Simulation summary

Calculations on the Ti4Au2N3 (0001) surface (P-3m1, trigonal) with PBEsol yield a WF of 4.5 eV.
Calculations on the AlBe2Co3 (02-21) surface (P-3m1, trigonal) (no spin) with r2SCAN yield a WF of 4.2 eV.
Calculations on the Be2CoFe (111) surface (I4/mmm, tetragonal) with r2SCAN yield a WF of 4.5 eV.
With r2SCAN, we obtain for the Pa3YN4 (001) surface (P4/nmm, tetragonal) a WF of 2.2 eV.
Calculations on the Au15Cu21Cs4 (0001) surface (P-3m1, trigonal) with r2SCAN+rVV10 yield a WF of 2.0 eV.
With r2SCAN, we obtain for the WV2 (001) surface (I4/mmm, tetragonal) a WF of 3.7 eV.
With r2SCAN, we obtain for the NbTiO3 (01-12) surface (R-3, rhombohedral) a WF of 3.1 eV.
With r2SCAN, we obtain for the ordered Sr0.25Ca0.75Zr4C3N2 (0001) surface (R-3m, rhombohedral) a WF of 2.7 eV.